Simulation summary

At the HISS+SOC level, the (100) surface of AgCuAl$_2$Se$_4$ (silver copper aluminum selenide) (I$\bar{4}$2m) (5.6 Å film) shows a calculated smallest direct gap of 1.976 eV.

At the r²SCAN+D3(BJ) level, a nanosheet of Hf2 Se4 Te2 Zr1 (Cm) (2 layers) shows a calculated smallest direct gap of 0.355 eV.

According to HSE06 hybrid DFT, Al4 In1 P1 Sb4 (I$\bar{4}$) has a calculated smallest direct gap of 2.026 eV.

According to HISS+SOC, a (010)-cut slab of Li$_2$TlCl$_3$ (lithium thallium chloride) (about 8 Å thick (on the ordered crystal's own axes), with Cs for the outermost Tl) has a calculated smallest direct gap of 5.506 eV.

According to r2SCAN meta-GGA, Hg1 Se1 Te1 Zn1 (100) (Pmn2$_1$) (8.5 Å film) has a calculated smallest direct gap of 1.446 eV.

At the r2SCAN meta-GGA level, the (001) surface of ScBiO$_3$ (scandium bismuth oxide) (Pnma) (11.1 Å film) shows a calculated smallest direct gap of 2.749 eV.

At the HISS level, Ga5 In1 S1 Se5 (Cm) shows a calculated smallest direct gap of 2.230 eV and a hole mass (harmonic mean over directions) of 0.384 m_e.

According to HISS+SOC, As1 Ga3 P2 (100) (C2/m) (11.8 Å film) has a calculated smallest direct gap of 1.647 eV.

According to DFT (PBEsol), MgPbS$_2$ (magnesium lead sulfide) (R$\bar{3}$m) has a calculated smallest direct gap of 1.294 eV.

At the r2SCAN meta-GGA level, Fr5Br4I (Immm) shows a calculated smallest direct gap of 4.012 eV.

At the HISS level, the (100) surface of SrTe$_3$ (strontium telluride) (P$\bar{4}$2$_1$m) (7.8 Å film) shows a calculated smallest direct gap of 2.011 eV.

According to HSE06 hybrid DFT, the (112̄0) surface plane of ordered Cs₁.₅Rb₀.₅KSb (P3m1) (6.1 Å film) has a calculated smallest direct gap of 0.474 eV.